Pb4STe3 (C2/m)
functional: DFT (PBEsol)
volume: 31.3 Å³/atom

beta-tin (I4$_{1}$/amd)
functional: r2SCAN meta-GGA
DOS within ~0.4 eV of E$_{F}$: 0.471 states/eV per atom